First-principles data

Ti<sub>2</sub>InC MAX phase, (11-20) surface, 4.7 Å film by r2SCAN (remark: doubtful: it includes the strain energy of another functional's geometry) => surface energy σ 2.30 J m-2
MoAsI in R3m, sheet, 1 layer by LDA (remark: doubtful) => EA 5.47 eV
TiPt<sub>3</sub>Si<sub>4</sub> in Pm, #6, Ge<sub>Si</sub> center (site 1 of 4), 1 in 16 by PBE => substitution energy E<sub>sub</sub> 0.28 eV
Mg<sub>2</sub>SnSe<sub>3</sub> in Immm, #71, Bi<sub>Sn</sub> center, 1 in 5 by PBEsol (remark: doubtful) => total spin moment per cell 0.293 Bohr magnetons, highest spin magnetic moment among all atomic sites 0.048 Bohr magnetons
InP, (001) film, about 14 Å thick, with B for the outermost In by PBE => avg. NN distance r<sub>NN</sub> 2.339 angstrom, height difference Δz between the highest and lowest atoms 10.65 angstrom, separation between a replacement atom and the closest atom in the rest of the thin film 1.905 angstrom
Al<sub>13</sub>In<sub>2</sub>GeP<sub>12</sub>As<sub>4</sub> in P1, #1 by PBE0 => computed largest spacing between adjacent energy levels near the Fermi level 1.619 eV, computed energy of the lowest unoccupied state relative to the highest occupied state 0.000 eV
CsLuS<sub>2</sub> in P6<sub>3</sub>/mmc, #194, (11-20) surface, 3.9 Å film by PBEsol => avg. NN distance r<sub>NN</sub> 2.767 angstrom, slab thickness between the outermost nuclei 2.839 angstrom, shortest interatomic contact 2.531 angstrom
Zr<sub>4</sub>Ti<sub>2</sub>NbMoSi<sub>8</sub> in Cm, #8 by PBE => mean Mo–neighbor distance (7 nearest neighbors) 2.698 angstrom, mean Nb–neighbor distance (7 nearest neighbors) 2.720 angstrom